Calculated properties

HSE06 predicts that Bi2Sb4O8S in P-1, no. 2 (remark: doubtful: it includes the strain energy of another functional's geometry) has a mixing enthalpy with respect to R-3 Bi6O8S and R-3 Sb6O8S of -13.51 meV atom⁻¹.